Calculated properties

compound, space group, system, functional, remark, result
CdSnSbP, Cc, -, r²SCAN+rVV10, -, centroid of the phonon DOS 155 1/cm; Debye temp. (from avg. phonon frequency) 298 K; maximum phonon gap 85 1/cm; ZPE 28.9 meV atom⁻¹; isochoric specific heat capacity (298 K) 0.244 J/(g K)
CaFe3O13P3, P21/m, -, r²SCAN+U, without LO-TO splitting, highest Γ-point phonon frequency 1187 1/cm
magnesium thiogallate, R-3m, at 300 kelvin, r²SCAN+rVV10, -, "median group velocity v_g of the heat carriers in the most thermally resistive direction 2.0 km s⁻¹; median τ_ph (heat carriers, lowest-κ direction) 200 ps"
Ag2GeF6, P21/c, -, HSE06, -, ion-clamped dielectric constant 2.29; refraction index 1.51; birefringence 0.011; reflectivity below the band gap 0.042; electronic dipole polarizability 9.18 Å³ per formula unit